First-principles data

Task: estimate the r2SCAN meta-GGA result for rhenium at the niobium position in trigonal LiNbO<sub>3</sub> (remark: the spin is unsure).
Answer: on-site magnetic moment of Re in the -1 charge state, integrated over the PAW sphere 2.23 μ_B

Q: What does HSE06 at r²SCAN's lattice give for sodium at the gallium position in wurtzite GaN (No. 186) (charge -2, C3v symmetry, local vibrational mode: the highest of 7, mostly of atoms other than the defect's Na, 2-fold degenerate) (remark: may lie within the host's longitudinal optical band)?
A: The wave number within the harmonic approximation is 788 cm-1.

Q: What does GGA-PBEsol give for the band of the Hf-N stretch of N bonded to two C and Hf (mixed with the rock of CH3 bonded to C; the highest in wavenumber of 3 such; one mode per cell) at the reacting site after the step O-H* + Hf(NEtMe)4 → O-Hf(NEtMe)3* + HNEtMe on fully passivated Ge(100)-2×1 with one OH on each dimer atom along one side of the row and one H on each along the other (cell covering 1.3 square nanometres) (remark: the product may have lower forms)?
A: The wave number (harmonic) is 560 cm-1.

Q: What does r²SCAN on r²SCAN+rVV10 geometries give for reacted SiCl4 (split into Cl3Si (on O) and Cl (on Hf)) on amorphous HfO2 with 6.7 F per nm² (coverage 0.84 per nm²) (remark: one small patch, and a learned potential made the glass; the surface is metastable, as it has a lower form; other products may be lower)?
A: The change in vacuum level on adsorption (after minus before) is 0.34 eV.

Task: estimate the HISS result for a vacancy on the silicon sublattice next to an interstitial hydrogen atom in quartz (SiO<sub>2</sub>) (No. 154) (spin magnetic moments of 1 and 0 μB in charge states 0 and -1, respectively, metastable in charge state -1) (remark: such values missed their lab check).
Answer: structural relaxation energy of the q = 0 state from the atomic positions of the q = -1 state 2.32 eV and structural relaxation energy of the q = -1 state from the atomic positions of the q = 0 state 2.36 eV

Task: estimate the HSE06 hybrid DFT result for calcium at the aluminum position next to a vacancy on the nitrogen sublattice in 2H-AlN (charge -1, spin 1/2, about C1 symmetry, nucleus: Al with 3 N at 1.88 to 1.94 Å, 3.17 Å from the atom with the most spin) (remark: the sign means little, as η is near 1).
Answer: e²qQ/h of ²⁷Al 4.23 MHz and η<sub>EFG</sub> 0.98

Q: What does GGA-PBEsol give for Ti at the Σ13 (510)[001] symmetric tilt grain boundary in fcc Al (one solute atom per 1.22 nm²) (remark: only its sign in r2SCAN was checked against measurements; may depend on the cell's size)?
A: The change in ideal work of separation per segregant atom, Rice-Wang thermodynamic model, segregant at its most favourable site on either fracture surface (negative if embrittling) is 0.31 eV.

Q: What does r²SCAN+rVV10//rev-vdW-DF2 give for the reaction Sc(acac)3(g) + 11/2 Si2Cl6(g) + 1/2 H2(g) → ScSi(s) + 10 SiCl2(g) + 9/2 C2H2(g) + 6 CO(g) + 13 HCl(g) (acac: acetylacetonate) (remark: this method missed its lab check, putting depositions too far uphill)?
A: The electronic energy change of the reaction, ΔE is 54.60 eV, the reaction Gibbs energy at 200 °C with all gaseous species at partial pressures of 1 bar is 31.99 eV, the reaction Gibbs energy at 300 °C with all gaseous species at partial pressures of 1 bar is 27.86 eV and the reaction Gibbs energy at 400 °C with all gaseous species at partial pressures of 1 bar is 23.75 eV.

Q: What does LAK on r²SCAN geometries give for an O atom (neighbours Ga at 1.80 Å (which has 2 O), Ga at 1.87 Å (4 O), In at 2.24 Å (6 O); 2.74 Å from the defect) at an O vacancy holding one H (charge 0; as H on metal; the missing O was bonded to 2 In and 1 Ga; nearest metals Ga at 1.7 Å, In at 2.0 Å, In at 2.4 Å, Ga at 3.3 Å and Zn at 3.4 Å) in amorphous InGaZnO4 (cooled at 3 K/ps) (remark: not checked against measurements; a learned potential made the glass; it may ionize in a larger cell; this form is never the stable one in HSE06)?
A: The Fermi contact coupling A<sub>iso</sub> of ¹⁷O is -19.5 MHz, the principal ¹⁷O HFCC (smallest in magnitude) is -7.7 MHz, the ¹⁷O hyperfine tensor eigenvalue of second-largest magnitude is -8.4 MHz and the principal value of A(¹⁷O) with the largest magnitude is -42.4 MHz.

Q: What does RPBE + defect scattering theory give for C at a vacancy of Au near Au on Al's site in AuAl2 (Fm-3m) (remark: not checked against measurements; less reliable, as a host atom has left its site; spin-orbit coupling would change it)?
A: The specific residual resistivity (dilute limit) is 15.6 μΩ cm per at.%.

Q: What does r²SCAN with HSE06 band edges give for an interstitial phosphorus atom in MgAl<sub>2</sub>O<sub>4</sub> spinel (remark: a lower state may be missing; the host's gap may be too narrow)?
A: The E(0/-) - E<sub>VBM</sub> is 5.21 eV and the E<sub>CBM</sub> - E(0/-) is 1.97 eV.

Task: estimate the r²SCAN molecular dynamics result for one impact of a neutral 25 eV Ar atom on reconstructed bare β-Si<sub>3</sub>N<sub>4</sub>(0001) (incident along the normal, aimed at a point 0.1 Å from the middle of the widest gap between the top atoms, trajectory axis 0.24 Å from N sitting 1.7 Å below the top and 1.54 Å from Si sitting 1.9 Å below the top, slab temperature 0 K, depth below the host's uppermost atom (above it counts as negative)) (remark: one trajectory, not a mean).
Answer: distance from the projectile to the nearest atom at 70.8 fs 2.65 angstrom, distance from the projectile to the nearest atom at 98.5 fs 2.49 angstrom, distance from the projectile to the nearest atom at 135 fs 2.85 angstrom, distance from the projectile to the nearest atom at 151.8 fs 2.94 angstrom, distance from the projectile to the nearest atom at 167.9 fs 3.07 angstrom and distance from the projectile to the nearest atom at 201.4 fs 3.55 angstrom

Q: What does HSE06 ΔSCF on r²SCAN geometries give for a Zn atom (with a share of the trapped electrons; neighbours O at 1.92, 2.04 and 2.36 Å; nearest metal Zn at 2.43 Å; 1.55 Å from the defect) at an O vacancy with one H 2.4 Å away (charge -1; as H on metal; the missing O was bonded to 1 In and 2 Zn; the metals nearest to the vacant site are Zn at 1.5 Å, Zn at 1.6 Å, In at 2.4 Å, Zn at 2.8 Å and Zn at 2.9 Å) in amorphous In-Ga-Zn oxide (In:Ga:Zn = 5:1:6) (remark: not checked against measurements; a learned potential made the glass; it may ionize in a larger cell; metals trap two of the electrons, and in HSE06 such forms are almost never as stable as charge +1; without the cell's charged background, about 0.2 eV higher per unit of positive charge)?
A: The XPS chemical shift ΔE<sub>b</sub> of the Zn 2p level relative to its mean in the defect-free film is -0.12 eV.

Q: What does GGA-PBEsol give for C on B's site next to C on B's site in h-BN (P63/mmc) (at the measured lattice, charge +1, C2v symmetry)?
A: The average distance between the other carbon atom of the defect pair and 3 neighboring nitrogen atoms is 1.392 angstrom and the average distance between one of the two defect C atoms and 3 neighboring N atoms is 1.393 angstrom.

Q: What does BEEF-vdW on rev-vdW-DF2 geometries give for an ordered monolayer of the phosphonic acid C8H19O3P (R-PO(OH)2 → RPO3H* + H*, R = octyl, H* on a surface anion) on bare hexagonal La2O3(0001) (2.99 molecules per nm², 2 per cell) (remark: this kind of calculation missed its lab check; such changes were mostly too negative; protons moved, so the layer isn't quite the equation's product; includes a rearrangement of the surface)?
A: The work function change upon coating (vacuum level shift, no band bending) is -0.32 eV.

Task: estimate the ωB97X-D3(BJ) result for the gas-phase ligand exchange MoHCp(CO)3 + Al(CH3)3 → Mo(CH3)Cp(CO)3 + AlH(CH3)2.
Answer: activation entropy ΔS‡ at 298 K and 1 bar for the singlet pathway from isolated reactants -196.1 J/(mol K) and vibrational zero-point component of Δ‡H on the singlet PES referenced to the separated reactants 5.2 kJ/mol

Q: What does RPBE//r²SCAN+rVV10 give for the etch step (*Si)SiF3 + Cl2(g) → *SiCl + SiClF3(g) (Cl2 breaking the last Si-Si back bond; once the site has reacted with 2 F2) on Si(111):F (1 F per top Si) (computational cell spanning 1.15 nm² in the surface plane) (remark: not checked against measurements; an adsorbed atom starts beneath the surface; may include the relief of strain in an etched pit)?
A: The reaction energy from separated reactants to separated products is -3.47 eV.

Q: What does PBEsol on r²SCAN geometries give for vacancy-assisted gallium migration in Ni<sub>2</sub>Al<sub>3</sub> (No. 164) (replacing aluminum, with an aluminum-site vacancy as its partner) (remark: not checked against measurements)?
A: The E<sub>b</sub>(solute–vacancy), with E<sub>b</sub> > 0 for attraction is 0.08 eV.

Q: What does PBEsol (partly with r²SCAN force constants) + T-matrix and Boltzmann transport give for rhodium at the zinc position in zincite (ZnO) (charge state 0, 3 unpaired spins, defect concentration 1e20 cm⁻³) (remark: the same calculation in r2SCAN missed its lab check; leaves out scattering by the defect's spin or reorientation; the longest shear waves are probably too slow)?
A: The mean phonon relaxation rate due to defect scattering at 0.5 THz is 0.16 ns⁻¹ and the mean phonon relaxation rate due to defect scattering at 1 THz is 9.4 ns⁻¹.

Q: What does DD-PBE0 on HSE06 geometries give for carbon at the oxygen position next to gallium at the aluminum position in sapphire (Al<sub>2</sub>O<sub>3</sub>) (charge -1, spin 1/2, about C1 symmetry, nucleus: Ga with 1 C at 1.86 Å and 5 O at 1.92 to 2.20 Å, part of the defect, 1.86 Å from the atom with the most spin) (remark: the isotropic part lacks core polarization)?
A: The isotropic hyperfine parameter a(⁶⁹Ga) is -105 MHz and the ⁶⁹Ga anisotropic hyperfine parameter b (A∥ = a + 2b) is 9.79 MHz.

Task: estimate the HSE06 on r²SCAN geometries result for an O atom (bonded to 3 Ga; 3.43 Å from the defect) at interstitial H (charge -1; as a hydroxyl; nearest metals Ga at 2.4 Å, Ga at 2.4 Å, Ga at 2.9 Å, Ga at 3.3 Å and Ga at 3.4 Å) in amorphous Ga2O3 (remark: such values missed their lab check; a learned potential made the glass; metals trap two of the electrons; includes a lasting rearrangement of the glass).
Answer: nuclear quadrupole coupling constant C_Q of ¹⁷O 5.70 MHz

Q: What does optB88-vdW//rev-vdW-DF2 give for the reaction CH3CH2I* → CH2CH2I* + H* on Ru(0001) precovered with 1.9 (MeCp) per nm² (1.59 nm² cell) (remark: the same calculation in rev-vdW-DF2 missed its lab check on clean surfaces' barriers; an adsorbed state may be short-lived; the saddle is mainly another motion than the bond's breaking; further bonds break past the saddle; the top lies below the separated reactants or products)?
A: The reverse barrier referenced to the products adsorbed separately is -0.07 eV.

Task: estimate the optB86b-vdW on r²SCAN geometries result for Ca on Ti's site in TiN (Fm-3m) (rich limits set by the pure elements or spontaneous vacancies, ignoring other compounds) (remark: not checked against measurements).
Answer: dissolution energy of Ca from bulk Ca (Ti-rich) 1.23 eV and dissolution energy of Ca from bulk Ca (N-rich) -1.29 eV

Task: estimate the RPBE on r²SCAN geometries result for the recoil ejection of MoBr from the surface of clean Mo(110) surface after addition of 7.2 Br/nm² (outward-normal kick to the whole MoBr group incl. shared ligands, 10 Mo-Mo, 1 Mo-Br and 2 Br-Mo bonds to the surface, Mo 2.07 Å below the highest atom, 0.84 nm² cell, 0 K) (remark: the same calculation in r2SCAN missed its lab check on differences between elements' cohesive energies).
Answer: unrelaxed removal energy of neutral MoBr (all atoms fixed) 7.21 eV